Computed values

Within r2SCAN, Ca2CrNbO6 (space group P2_1/c, No. 14) is found to have a bulk elastic modulus of 183 GPa.
Within r2SCAN, La5Os2O12 (space group C2/m) is found to have a bulk elastic modulus of 150 GPa.
Within r2SCAN, Zr2NbB6 (space group P6/mmm, No. 191) is found to have a bulk elastic modulus of 260 GPa.
Within r2SCAN, Hf4PdC3 (space group P6_3/mmc, No. 194) is found to have a bulk elastic modulus of 202 GPa.
Within r2SCAN, YZr5 (space group P-62m, No. 189) is found to have a bulk elastic modulus of 83 GPa.
Ti3Cr2Ge3 (space group P6_3/mcm, No. 193) was studied in PBEsol, where its bulk elastic modulus equals 173 GPa.
Sn5O2(PO4)2 (space group P-1, No. 2) was studied in r2SCAN, where its bulk elastic modulus equals 18 GPa.
Within r²SCAN+rVV10, NaMgAs (space group P4/nmm, No. 129) is found to have a bulk elastic modulus of 38 GPa.